Task: estimate the RPBE on rescaled rev-vdW-DF2 geometries result for Ag in place of one Si atom in the top plane of the Ru/Si-terminated CsCl-type RuSi(110) surface (remark: the same calculation in rev-vdW-DF2 missed its lab check on pure metals).
Answer: substitutional formation energy E$_{form}$ (Ag supplied by solid silver, Si removed to solid silicon) 1.30 eV and ΔE$_{seg}$ (this site minus the equivalent site at 4.2 Å depth) -1.64 eV

Q: What does ωB97M-V/SMD//B3LYP-D4 with no outer waters give for aqueous [Zn(C2H3N3)(H2O)5]²⁺ (octahedral, singlet, ligand bound by 1 ring N, protonated at ring N; ligand, in any protonation state: 1,2,4-triazole)?
A: The Zn–N(ring) Wiberg bond index is 0.17, the minimum zinc–water Wiberg bond index is 0.10 and the highest WBI among the Zn–H2O bonds is 0.11.

Task: estimate the rev-vdW-DF2 result for CCHC(C)CHCHCC adsorbed on the Ru(0001) surface precovered with 2.0 × 10^14 CN/cm² (supercell area of 1.02 nm²).
Answer: d$_{min}$(C–Ru), adsorbate C to surface Ru 1.91 Å and longest intra-adsorbate C-C bond length 1.48 Å

Q: What does r2SCAN+rVV10 give for hydroxylated anatase TiO$_2$(001) with a terminal OH coverage of 4.7 per nm², in which 4.7 OH per nm² have been replaced by Br (1.28 nm² supercell) (remark: from a provisional projection)?
A: The initial-state average ICOHP of the back bonds to O left unbroken, for surface Ti that gains 1 added Br neighbors is -4.52 eV and the ICOHP_avg,after of retained Ti–O back bonds for surface Ti coordinated by 1 added Br is -4.57 eV.

Q: What does ωB97X-D3(BJ) give for gaseous SiH(NHMe)⁺ (doublet, cation of: hydrido(methylamido)silicon)?
A: The zero-point energy is 1.710 eV, the harmonic frequency of the softest vibrational mode is 188 cm^-1 and the largest harmonic wavenumber is 3571 cm^-1.

Q: What does HSE06 give for a Rh dopant on a Ga site in GaInO$_4$Zn [P2/m] (Ga and Zn ordered in rows, charge +1, spin 1/2, about Cs symmetry, nucleus: O with 1 Rh at 1.86 Å and 2 Zn at 2.06 Å, 1.86 Å from the atom with the most spin)?
A: The smallest-magnitude principal value of the ¹⁷O hyperfine tensor is 6.05 MHz, the ¹⁷O HFC principal value A$_{ii}$ (second largest in magnitude) is 14.9 MHz, the principal component of A(¹⁷O) with the largest absolute value is -53.8 MHz and the core-polarization contribution to the ¹⁷O isotropic hyperfine coupling constant is 15.3 MHz.

Q: What does ωB97M-V//PBE0-D3(BJ) give for the gas-phase reaction Si2Cl6 + HF → Si(SiCl3)FCl2 + HCl (remark: not checked against measurements; the barrier from the reactants' complex may be much higher)?
A: The one-step enthalpic barrier at 298 K, measured from the isolated reactants is 97.4 kJ/mol, the Gibbs free energy of activation at 298 K and 1 bar (one step, relative to separated reactants) is 137 kJ/mol, the Gibbs free energy of activation at 500 K and 1 bar (one step, relative to separated reactants) is 164 kJ/mol and the Gibbs free energy of activation at 700 K and 1 bar (one step, relative to separated reactants) is 191 kJ/mol.

Task: estimate the optB86b-vdW on r2SCAN geometries result for a Cu dopant on a N site in NTa [P-6m2] (remark: not checked against measurements; may not be converged with the cell's size).
Answer: solution energy of Cu relative to bulk Cu and N$_2$ 8.74 eV

Task: estimate the HSE06 result for V_O in a-In-Ga-Zn-O (In:Ga:Zn = 2:3:1) (mean over 10 sampled sites with 1 In + 2 Ga around O, Fermi level at the conduction band bottom, relative to ½O$_2$) (remark: a learned potential made the glass; not checked against measurements; some of its traps are shallow in r2SCAN, and may ionise in a larger cell).
Answer: E$_f$ (q = 0) 3.55 eV

Q: What does DD-PBE0 give for O at an interstitial site in amorphous In-Ga-Zn oxide (In:Ga:Zn = 2:1:1 at. ratio) (at a site where it rests at charge 0 as a peroxide ion, with O bonded to In at 2.19 Å, In at 2.19 Å, and O bonded to Zn at 1.94 Å, Zn at 2.04 Å, Fermi level at the conduction band minimum, against ½O2) (remark: a learned potential made the glass; not checked against measurements, and a related check on crystals missed; a single hole may be bound too weakly; one site in one model)?
A: The E$_f$ (q = -1) is 0.12 eV.

Q: What does r2SCAN+rVV10 give for the Ba$_3$Ti$_2$O$_7$ member of the Ruddlesden-Popper homologous series ((001) film at +2% biaxial strain, space group Fmm2) (remark: not checked against measurements)?
A: The CN_eff(Ti) is 5, the largest titanium shift from the ideal position is 0.20 Å and the largest oxygen shift from the ideal position is 0.09 Å.

Task: estimate the RPBE//r2SCAN+rVV10 result for the reaction Al* + 3 F* + HCl(g) → Al vacancy + AlF2Cl(g) + HF(g) at a top Al atom (originally bonded to 2 O and 2 F) on amorphous Al2O3 with 7.2 F per nm² (1.11 nm² cell) (remark: r2SCAN+rVV10 missed its lab check on which materials etch; one patch of a glass that a learned potential made; the surface is metastable, as it has a lower form).
Answer: overall ΔE per removed atom 1.95 eV

Task: estimate the r2SCAN ΔSCF on r2SCAN+rVV10 geometries result for an In atom (bonded to 3 C, and to O of the surface) of intact adsorbed InMe3 on α-quartz SiO$_2$(0001) surface at a geminal hydroxyl coverage of 9.7 nm⁻² (coverage 0.70 × 10¹⁴ cm⁻²) (remark: not checked against measurements).
Answer: binding-energy shift ΔE$_B$ of the In 3d5/2 peak from In with 3 C neighbours in trimethylindium vapour -1.02 eV, initial-state part of the In 3d5/2 shift (relative to In bonded to 3 C in gaseous InMe3) -0.22 eV and final-state (screening) part of the In 3d5/2 shift (relative to In bonded to 3 C in gaseous InMe3) -0.80 eV

Q: What does rev-vdW-DF2 give for the reaction Ti(CH3CH(CH2)O)(CH3CH(CH3)O)* → Ti(CH3CH(CH3)O)* + CH3CH(CH2)O* on Si/Ti-terminated C54-TiSi2(131) (axes a < b < c) (remark: this method missed its lab check; the barrier may be too low, as DFT didn't follow the whole path)?
A: The intrinsic activation energy of the surface step, from the adsorbed reactant is 1.61 eV.

Task: estimate the r2SCAN-D4//ωB97X-D3(BJ) result for the gas-phase protolysis ZnCl2 + HN(CH3)2 → Zn(N(CH3)2)Cl + HCl.
Answer: ΔH$_{rxn}$ at 298 K 111.0 kJ/mol

Task: estimate the r2SCAN-D4/SMD//B3LYP-D4 result for the aqueous cleavage of the Si-O bond of Si(OH)2F-OSiH3 (a cluster model of SiO2) by HF2⁻ with NH4⁺ (3 further explicit waters, etchant at 1 mol/L, its parts already together, associative path) (remark: this method missed its lab check; the change with temperature is unreliable).
Answer: log₁₀(k$_{TST}$/s⁻¹) per bond (80 °C, [preassociated etchant] = 1 M) 6.1

Q: What does r2SCAN+rVV10 give for the surface obtained from bare a-HfO$_2$ by exchanging 2.5 O per nm² for 2 Cl apiece (1.20 nm² supercell) (remark: a rebuilt layer, which a real surface needn't reach; one patch of a glass that a learned potential made)?
A: The vacuum level shift relative to the unmodified surface, referenced to the electrostatic potential deep in the slab is 0.79 eV.

Q: What does rev-vdW-DF2 give for Au_ad on the S-terminated surface of free-standing monolayer WSSe (Janus 2H) (remark: such values missed their lab check)?
A: The (+/0) charge transition level above the VBM is 0.29 eV, the (+/0) charge transition level below the CBM is 1.45 eV, the absolute (+1/0) transition level (vacuum level = 0) is -5.35 eV, the (0/-) charge transition level above the VBM is 1.60 eV, the (0/-) charge transition level below the CBM is 0.14 eV and the absolute (0/-1) transition level (vacuum level = 0) is -4.04 eV.

Q: What does r2SCAN+rVV10 give for a wurtzite-phase Al$_{0.75}$Sc$_{0.25}$N (0001) layer between two grounded B-terminated TiB$_2$ (0001) contacts (abrupt-interface single-domain slab with 8 cation planes, minority cations forming ordered zigzag chains, film lattice imposed in plane on AlB$_2$-type TiB$_2$) (remark: not checked against measurements; the electrode is strained by up to 6.8%)?
A: The ratio of the out-of-plane polarization in the middle of the film to that of the bulk is 105 %.

Q: What does scalar-relativistic r2SCAN give for an isolated pair of neutral Ti and Pb atoms (lowest electronic state found, head-on collision, by centre-of-mass energy) (remark: not checked against measurements)?
A: The distance of closest approach at 300 eV is 0.894 Å, the distance of closest approach at 1000 eV is 0.652 Å and the distance of closest approach at 3000 eV is 0.4638 Å.

Q: What does r2SCAN+SOC + Boltzmann transport with a constant mean free path give for Ni$_3$Ta [P2$_1$/m] (r2SCAN-relaxed structure, a < b < c) (remark: the same calculation in r2SCAN missed its lab check; the mean Hall coefficient's sign depends on the scattering that is assumed; so anisotropic that a polycrystal's value can lie far from the mean)?
A: The directional mean of the ordinary Hall coefficient for ω$_{cτ}$ ≪ 1 at 295 K (R$_H$ < 0 for electrons) is -0.386 ×10⁻¹⁰ m³/C.

Task: estimate the RPBE//rev-vdW-DF2 result for the reaction MoCp(CO)2(NO)* + O* → Mo(CO)2(NO)* + cyclo[CH(O)CHCHCHCH]* on Mo(110) (remark: the path may rise further; only an estimate, as no saddle converged).
Answer: E$_{act}$ vs. separately adsorbed reactants 4.89 eV

Task: estimate the scalar-relativistic r2SCAN result for an isolated neutral Ge–Nb atom pair (lowest-energy electronic state found).
Answer: highest occupied orbital eigenvalue ε$_H$ at 1.3 Å -4.09 eV, highest occupied orbital eigenvalue ε$_H$ at 1.4 Å -3.84 eV, highest occupied orbital eigenvalue ε$_H$ at 1.5 Å -3.45 eV, highest occupied orbital eigenvalue ε$_H$ at 1.6 Å -4.07 eV, highest occupied orbital eigenvalue ε$_H$ at 1.8 Å -4.44 eV and highest occupied orbital eigenvalue ε$_H$ at 2 Å -4.60 eV

Task: estimate the r2SCAN+rVV10 result for the reaction MoO2Cl2 → MoO2Cl2* (between the inhibitors) at a full inhibitor layer of pyridine (bound by pyridine → C5H4N* + ½ H2; 4.7 per nm²), less one molecule per cell, on bare W(110) (1.48 nm² cell) (remark: not checked against measurements; the inhibitors move aside, over an unknown barrier).
Answer: ΔE$_r$ for forming the adsorbed products from the non-interacting reactants -3.84 eV

Q: What does r2SCAN on r2SCAN+rVV10 geometries give for a Cl atom (bonded to Mo, and to Cu of the surface; one of 2 alike) of intact adsorbed MoCl5 on bare (111)-oriented copper surface (coverage 1.14 × 10¹⁴ cm⁻²) (remark: may include a change of magnetic state)?
A: The Q$_{Bader}$ of Cl (final state, incl. core-hole charge) is -0.01 e and the number of electrons gained by the adsorbate on core-hole formation from Bader analysis, which overestimates the charge transfer is 0.60.

Task: estimate the DD-RSH-CAM + a hydrogenic model with r2SCAN's band mass result for interstitial Na in zinc-blende InSb [F-43m] (remark: an unsure finite-size correction; a lower state may be missing; spin-orbit coupling matters here, and is left out; this method missed its lab check).
Answer: (+/0) charge transition level above the VBM 0.44 eV and (+/0) charge transition level below the CBM 0.00 eV

Q: What does rev-vdW-DF2 give for solid Fe2(C4H14NSi2)4 (C4H14NSi2 has SMILES C[SiH](C)[N-][SiH](C)C) (molecular solid, space group: P-1, formula units per primitive cell: 1) (remark: the crystal's bond lengths may be wrong, to judge by measurements)?
A: The ρ is 1.247 g cm⁻³.

Q: What does harmonic transition-state theory on rev-vdW-DF2 give for Al(C$_2$H$_5$)$_2$ dissociation into Al(C$_2$H$_5$) and C$_2$H$_5$ on the Al-terminated (110) surface of γ-TiAl (remark: this method missed its lab check on barriers; no saddle, as the path falls straight to the products; a reactant or product has no intact minimum)?
A: The log10 k$_b$ (s⁻¹ per site, unit coverages) at 300 °C is 11.1.

Task: estimate the rev-vdW-DF2 result for the surface reaction TiH(NH$_2$)_ads → TiH_ads + NH$_2$_ads at the N/Ti-terminated (100) surface of TiN (remark: this method puts whole depositions too far uphill).
Answer: reaction energy with each species adsorbed separately 1.90 eV

Q: What does ωB97M-V/SMD//B3LYP-D4 give for Ge–Ge bond scission in the Ge model cluster Ge(GeH$_3$)$_2$(OH)–GeH$_3$ by F⁻(aq) (1 M etchant, +3 explicit H2O, direct reaction, no adduct formed) (remark: this method missed its lab check; no saddle was found, so a constrained structure stands in for it)?
A: The electronic energy of the first transition state relative to the separated reactants (Ge-F forms and Ge-Ge breaks) is 46.2 kJ/mol.

Task: estimate the HSE06 result for a stack of monoclinic HfO2(010) between TiN(001) electrodes with 3.7 more O per nm² (IF1) (remark: one small model of the interface; this method failed its lab check on electron barriers).
Answer: energy separation of the Fermi level above the oxide valence band maximum 3.72 eV

Task: estimate the HSE06 result for a S dopant on a N site in β-N$_4$Si$_3$ (N site type: 3 × Si at mean 1.73 Å, spin polarization 1 μB at q = 0 and 0 μB at q = -1) (remark: one charge is never the lowest (negative U); from an extrapolated curve; such barriers missed their lab check, and real ones can be far lower).
Answer: classical hole capture barrier at charge -1 from the configuration coordinate diagram 1.63 eV